Computed values

DFT-PBEsol predicts that CuScS2 (P3m1) has an E_b (hydrogenic donor) of 33.4 meV, an a_B* of a hydrogen-like donor of 10.6 Å and a static permittivity ε_s in the screened Coulomb potential of a point charge of 19.6. r2SCAN+rVV10 gives ordered Hg0.4Cd0.4Zn0.2Te (C2) an E_b (hydrogenic donor) of 3.3 meV, an a_B* of a hydrogen-like donor of 150.2 Å and a static permittivity ε_s in the screened Coulomb potential of a point charge of 14.6. r2SCAN+rVV10 predicts that Mg4Te3Se (I-42m) has an E_b (hydrogenic donor) of 70.7 meV, an a_B* of a hydrogen-like donor of 14.3 Å and a static permittivity ε_s in the screened Coulomb potential of a point charge of 7.1. DFT-r2SCAN gives Mg2InAsN4 (Pmn21) an E_b (hydrogenic donor) of 39.0 meV, an a_B* of a hydrogen-like donor of 20.1 Å and a static permittivity ε_s in the screened Coulomb potential of a point charge of 9.2.